Calculated properties

r2SCAN with HSE06 band edges run on PZT 50/50 in R3m, Pt at the Zr position, best-case growth conditions for incorporation, μ_Pt = -0.12 eV and μ_Zr = -9.04 eV with the elemental standard states as zero (remark: not checked against measurements) finished: formation energy at the VBM for charge state -4 = 9.40 eV, defect formation energy with EF halfway between the VBM and CBM = 0.42 eV
binary-encounter-Bethe (BEB) theory on Hartree-Fock orbitals with an ωB97M-V threshold run on gaseous GaMe(tBu), name: (tert-butyl)(methyl)gallium (remark: this method missed its lab check) finished: σ_max (total electron-impact ionization) = 17.2 Å²
r²SCAN run on V2AlC in P63/mmc, Os migration by the vacancy mechanism, on Al's site, paired with a vacancy of Al (remark: this method missed its lab check) finished: activation energy of diffusion at a fixed vacancy concentration = 1.38 eV
r2SCAN with semicore states run on a-In–Ga–Zn–O with cation ratio In:Ga:Zn = 3:1:1, O atom (bonded to 2 In and 2 Zn at 1.91 to 2.34 Å), undefected host, quenched structure no. 6 (remark: such values missed their lab check; a learned potential made the glass) finished: nuclear quadrupole coupling constant C_Q of ¹⁷O = 3.48 MHz
TASK run on single O vacancy in the near-interface region of an amorphous SiO2/(-201)-oriented β-Ga2O3 structure, distance to interface 2 = 1.3 Å, in a-SiO2, Si coordination number 2 (remark: one site in one model; the same calculation in HSE06 missed its lab check) finished: thermodynamic transition level ε(+2/0) relative to the β-Ga2O3 VBM = 2.37 eV
rev-vdW-DF2 run on decomposition of CH3OH* to CH2OH* + H* over Ru(0001) in the presence of coadsorbed cyclopentadienyl (Cp) at 1.3 nm⁻², A = 1.59 nm² (remark: this method missed its lab check on clean surfaces' barriers; the clean surface's cell may differ in width) finished: ETS(covered) − ETS(clean), both relative to the gas phase = 0.11 eV
DD-PBE0 on HSE06 geometries run on rutile titanium dioxide, Ta at the Ti position, charge 0, spin 1/2, about C2v symmetry, nucleus: Ti with 6 O at 1.86 to 2.03 Å, 2.86 Å from the atom with the most spin, the lower in isotropic coupling's size of 2 such (remark: not checked against measurements; the defect's images may have set the spin's place) finished: e²qQ/h of ⁴⁷Ti = 22.4 MHz
rev-vdW-DF2 on r2SCAN+rVV10 geometries run on amorphous SiO2 with one OH group to six Si (modelled as Si36O75H6), one Cl2 molecule, at one cell's bottleneck, centred 0.73 Å from the nearest atom of the undisturbed glass, closest contact Cl to H 2.31 Å (remark: not checked against measurements; the glass is a bond-switching model) finished: activation energy for permeation, from the gas phase to the top of the easiest path through the glass = 0.92 eV, migration energy Em (deepest site to the peak of the lowest-barrier path across the glass) = 1.26 eV
DD-PBE0 on HSE06 geometries run on monoclinic HfO2 in P21/c, C on O's site next to Sc on Hf's site, charge 0, spin 1/2, on the O site with 3 Hf at a mean 2.08 Å, about C1 symmetry, nucleus: O with 4 Hf at 2.16 to 2.24 Å, 2.64 Å from the atom with the most spin finished: isotropic part of the ¹⁷O hyperfine tensor = -13.9 MHz, ¹⁷O anisotropic HFCC A_aniso (A∥ = A_iso + 2A_aniso) = -4.79 MHz, electric quadrupole interaction constant eQV_zz/h of O-17 = -0.97 MHz, Voronoi spin population of the atom = 0.030 electrons
LAK on r2SCAN geometries run on In-Zn-O in the amorphous phase (In:Zn at. ratio 2:1), O atom (bonded to 1 In and 3 Zn at 1.92 to 2.10 Å), undefected host, quenched structure no. 3 (remark: such values missed their lab check; a learned potential made the glass) finished: nuclear quadrupole coupling constant C_Q of ¹⁷O = 2.25 MHz
DD-PBE0 on HSE06 geometries run on bixbyite indium(III) oxide, Mo at the In position neighboring N at the O position, charge +1, spin 1/2, on the In site with 6 O at a mean 2.19 Å, about C1 symmetry, nucleus: In with 5 O at 2.16 to 2.19 Å and 1 N at 2.40 Å, 3.31 Å from the atom with the most spin (remark: the isotropic part lacks core polarization) finished: indium-115 isotropic HFC constant = 45.1 MHz, ¹¹⁵In dipolar hyperfine coupling T (A∥ = A_iso + 2T) = -0.78 MHz
ωB97X-D3(BJ) run on VOCl3 + SiH2I2 → VOCl2I + SiH2ClI TS (ligand exchange, gas phase), S = 0 pathway finished: d(Si–Cl) of the forming bond = 2.27 Å, Mayer bond order between the bond-forming Si and Cl atoms = 0.71
RPBE//rev-vdW-DF2 run on the reaction CH3CH(CH3)NCHCH3* → CH3CH(CH3)NCCH3* + H* on Al/Cu-terminated η2-CuAl(001) (axes b < c < a) (remark: not checked against measurements) finished: reaction energy with each species adsorbed separately = -0.07 eV
r2SCAN on rescaled PBEsol geometries run on platinum in Fm-3m, freestanding 0.68-nm-thick (111)-oriented thin film, thickness: 3 atomic layers, top-side adsorbate: ordered N at 7.5 atoms/nm², temperature: 300 K, transport direction: [10-1] (remark: not checked against measurements) finished: ballistic conductance per width G/W at -0.2 eV relative to the Fermi level = 10.3 G₀/nm, ballistic conductance per width G/W at -0.1 eV relative to the Fermi level = 9.64 G₀/nm, ballistic conductance per width G/W at +0.1 eV relative to the Fermi level = 7.69 G₀/nm, ballistic conductance per width G/W at +0.2 eV relative to the Fermi level = 7.49 G₀/nm
HSE06-D3(BJ)//r2SCAN+rVV10 run on H-terminated Si0.5Ge0.5(100)-(2×1) with one H per dimer atom, etch step (*Ge)(*Si)Ge(OH)2 + H2O(g) + H2O(g) → (*Si)Ge(OH)3 + *GeH + H2O(g) (H2O breaking the Ge-Ge back bond, with a second H2O as the proton's relay; once the site has reacted with 1 H2O), at the Ge initially bonded to O at 1.79 and 1.80 Å, Si at 2.40 Å and Ge at 2.44 Å, breaking its 2.44 Å bond, 1.22 nm² cell (remark: not checked against measurements; one random arrangement of the alloy) finished: combined adsorption energy E_ads of both molecules in the pre-reaction complex (negative if favourable) = -1.03 eV, ΔE (separated reactants → separated products) = 0.37 eV, ΔE_rxn from isolated reactants to adsorbed products (before desorption) = -0.07 eV, desorption energy of the gas-phase product = 0.44 eV
HSE06 run on silicon vacancy (V_Si) in the vicinity of the Si(111)-SiO2 interface, 0.7 Å inside Si, measured from interface 2, 1 O + 3 Si bonded (remark: one site in one model; the defect moves or rebonds away from this site) finished: M_tot (spin) for charge state +2 = 0.00 Bohr magnetons, shortest distance between neighboring atoms across the vacancy, O-Si, charge state +2 = 1.71 Å
one-shot HSE06 on r2SCAN+rVV10 orbitals and geometries run on a free-standing (101) film of 6 cation layers cut from rutile (P42/mnm) GeO2, 2×1 cell, with 1 × (O replaced by 2 F) on each face per 46 Å² cell (remark: not checked against measurements; the k-mesh can miss a band edge) finished: ionization energy averaged over both surfaces = 10.28 eV, mean electron affinity of the two faces = 6.21 eV, computed E_gap (counting any surface states) = 4.1 eV
DD-r2SCAN run on β-gallium(III) oxide in C2/m, Mg at the Ga position neighboring a Ga vacancy, 4-fold O-coordinated Ga site (mean distance 1.84 Å) and 6-fold O-coordinated Ga site (mean distance 2.00 Å), total magnetic moment 2 μB for q = -2 and 1 μB for q = -3, metastable configuration for q = -3 (remark: the pair isn't bound at some charges; its two charges lie on unlike sites; such barriers missed their lab check, and real ones can be far lower) finished: classical thermal barrier for electron capture from the 1D configuration-coordinate model, starting charge state -2 = 0.09 eV, Marcus barrier for electron capture in charge state -2 = 0.09 eV
PBEsol on HSE06 geometries run on MgO in Fm-3m, Na on Mg's site next to a vacancy of Mg, charge 0, spin 3/2, about Cs symmetry, nucleus: Na with 6 O at 2.21 to 2.25 Å, part of the defect, 2.25 Å from the atom with the most spin finished: CQ(²³Na) = -1.08 MHz, Voronoi spin population of the atom = -0.002 electrons
PBEsol on HSE06 geometries run on aluminum nitride, Pt at the Al position, charge -1, spin 1, about Cs symmetry, nucleus: Al with 4 N at 1.85 to 1.91 Å, 3.03 Å from the atom with the most spin finished: ²⁷Al nuclear quadrupole coupling constant (NQCC) = -4.48 MHz, Voronoi spin population of the atom = 0.005 electrons
HSE06-D3(BJ)//r2SCAN+rVV10 run on clean Si0.5Ge0.5(001)-2×1, strained to the lattice of Si (−2.0%), reaction P (adatom) + Si (top layer) → P (top layer) + Si (adatom) (an adatom's exchange into the top layer), 2.36 nm² cell (remark: not checked against measurements; one random arrangement of the alloy) finished: Ea, largest rise from a local minimum to a saddle point = 1.15 eV, reverse barrier (largest rise from a minimum to a saddle) = 0.88 eV
rev-vdW-DF2 run on Pt_S point defect in suspended monolayer 1T-SnS2 (remark: one charge is never the lowest in HSE06 (negative U); such values missed their lab check) finished: (+1/+2) charge transition level above the VBM = 0.46 eV, (+1/+2) charge transition level below the CBM = 1.02 eV, defect level ε(+2/+1) with respect to the vacuum level = -6.48 eV, (0/+1) charge transition level above the VBM = -0.01 eV, (0/+1) charge transition level below the CBM = 1.49 eV, defect level ε(+1/0) with respect to the vacuum level = -6.95 eV
HSE06 run on quartz (silica) in P3_221, C at the O position neighboring P at the Si position, ground-state structure at each charge state q (remark: the supercell may bias an open shell's anisotropy; not checked against measurements) finished: formation energy change ΔE_form of the defect in charge state 0 for a -1.5% hydrostatic change in cell volume = 0 meV, formation energy change ΔE_form of the defect in charge state 0 for a +1.5% hydrostatic change in cell volume = 2 meV, formation energy at -2% (001) biaxial strain relative to the unstrained crystal, q = 0 = 4 meV, formation energy at +2% (001) biaxial strain relative to the unstrained crystal, q = 0 = 3 meV, change in defect formation energy at -1% strain under uniaxial stress along [100] for charge state 0, most favorable orientation = -24 meV, change in defect formation energy at +1% strain under uniaxial stress along [100] for charge state 0, most favorable orientation = -17 meV
rev-vdW-DF2 run on IrH(PF3)3 on P-precovered Ir(111) (5.0 P/nm²), A = 1.61 nm² finished: smallest bond length between Ir of the adsorbate and P of the surface = 2.29 Å, longest intra-adsorbate Ir-P bond length = 2.25 Å, longest intra-adsorbate F-P bond length = 1.58 Å, Ir–H bond length in the adsorbate = 1.64 Å
r2SCAN+rVV10 run on clean Mo(110), band of the antisymmetric deformation of CH3 bonded to N (the lower in wavenumber of 2 such; 2 modes per cell) at the reacting site before the step NMe2* → NMe* + CH3* (earlier: NMe2 is adsorbed alone), simulation cell of 1.1 nm² (remark: such values missed their lab check in r2SCAN+rVV10) finished: intensity-weighted mean harmonic frequency = 1382 cm⁻¹, harmonic wavenumber after deuteration (H → D) = 990 cm⁻¹
r²SCAN run on Ga vacancy with added H near the interface of Al2SiO5 on GaN(0001), 3.5 Å deep in GaN, interface 1, Ga-face (0001) GaN/Al2SiO5 (remark: one site in one model; the defect moves or rebonds away from this site; includes a wider rearrangement of the stack; not checked against measurements) finished: H binding energy at fixed charge state q = +2 (free-atom reference, positive = bound) = 3.82 eV, binding energy relative to an isolated H atom with the Fermi level at midgap of GaN (positive = bound) = 4.47 eV
PBE0-D3(BJ)/SMD//B3LYP-D4 run on aqueous oxidation of the Ge-Ge bond of Ge(OGeH3)(GeH3)2-GeH3 (a cluster model of germanium under its native oxide) by HO2⁻, with 3 extra water molecules treated explicitly, 1 mol L⁻¹ etchant, oxidation via a multistep mechanism (remark: this method missed its lab check; ωB97M-V's barriers for Ge and SiGe are far above those from measured etch rates) finished: activation free energy at 25 °C (largest rise from the reactants or any earlier minimum) = 67.9 kJ mol⁻¹, log10 k (Eyring, per bond, k in s⁻¹, 25 °C, 1 M etchant) = 0.9
HSE06 on r2SCAN geometries run on In-Ga-O in the amorphous phase (In:Ga at. ratio 1:5), O atom (bonded to 1 In and 2 Ga; 3.25 Å from the defect) at interstitial H (charge +1; as a hydroxyl; nearest metals Ga at 2.4 Å, Ga at 2.6 Å, Ga at 2.7 Å, In at 2.8 Å and In at 2.9 Å) (remark: such values missed their lab check; a learned potential made the glass) finished: nuclear quadrupole coupling constant C_Q of ¹⁷O = 5.22 MHz
PBEsol on rescaled r2SCAN geometries run on rhodium metal in Fm-3m, (111) cleavage through a layer of substitutional Se on Rh sites, 4.0 Se atoms/nm² (1 per 4 primitive surface cells), charge-neutral supercell, cleaved between atomic layers 2.19 Å apart (remark: the same calculation in r2SCAN missed its lab check; may be of another magnetic state) finished: relaxed ΔW_sep per Se atom (bulk-to-surface E_seg, negative if embrittling) = -1.90 eV, relative change in relaxed W_sep vs. the pure crystal = -25.0 %
r2SCAN+rVV10 run on Er-doped polar orthorhombic HfO2 (Pca2₁) with Er on 6.25% of cation sites and charge-compensating vacancies on 1.56% of O sites, (001) layer under equibiaxial strain of -2%, one Hf30Er2O63 special quasi-random cell, domain-wall-free switching with interchange of spacer and polar sublayers (remark: not checked against measurements) finished: activation barrier for ferroelectric switching = 70.7 meV per formula unit, ΔE between final and initial polarization states, E_final − E_initial, with dopants kept on their original sites = 21.2 meV per formula unit, Ps along c (ΔP/2) = 55.5 μC/cm²
r2SCAN+rVV10 run on 4H-SiC(0001), with one OH on each top Si atom, reaction O-H* + AlMe3 → O-AlMe2* + CH4 (first ligand exchange), 0.98 nm² cell (remark: this method missed its lab check on barriers; a lower path may exist; on the hexagonally stacked one of this polytype's two terraces) finished: intrinsic activation energy (adsorbed state to transition state) = 0.47 eV, saddle-point energy relative to the reactant asymptote = -0.37 eV, reverse activation energy relative to the adsorbed products = 2.24 eV, overall barrier Eb (biggest climb from any state to a downstream state, up to and including desorption) = 0.47 eV
r2SCAN+rVV10 run on tetragonal (P42/nmc) HfO2 with La on 6.25% of the cation sites and W on 3.12% of the cation sites, stress-free, one quasi-random Hf29La2WO64 cell (remark: the tetragonal cell is distorted, and is tetragonal only on average) finished: average QTAIM atomic charge of Hf = 2.74 e, average QTAIM atomic charge of W = 3.10 e, average QTAIM atomic charge of O = -1.36 e